Calculated properties

Within r2SCAN+rVV10, C14H14Cl2CuN2O2 (P-1) is found to have a computed band gap E_g of 1.52 eV.